- a-SiO2 (free OH areal density 1.4 nm⁻²), one impact of a neutral 50 eV Ar atom, incident at 55° from the normal, on a line that passes 1.36 Å from O 3.6 Å below the top and 1.60 Å from O 4.2 Å below the top, slab at 0 K, depths below the host's highest atom, negative above it: r²SCAN molecular dynamics (remark: the total energy wasn't well conserved; one trajectory, not a mean; a learned potential made the glass) ΔE_pot at 508.3 fs 12.23 eV
- H-covered Si(110) with one H adsorbed on each first-layer Si atom, one impact of a neutral 25 eV Ar atom, θi = 0°, b = 1.30 Å from H at +1.2 Å and 1.31 Å from Si at 0 Å relative to the top, T_slab = 0 K, depth positive below the host's top atom and negative above: r²SCAN molecular dynamics (remark: one trajectory, not a mean) ΔE_pot at 42.4 fs 8.51 eV, ΔE_pot at 50.9 fs 10.02 eV, ΔE_pot at 61.2 fs 15.15 eV, ΔE_pot at 102.8 fs 18.16 eV, ΔE_pot at 207.5 fs 16.93 eV, ΔE_pot at 304.3 fs 12.85 eV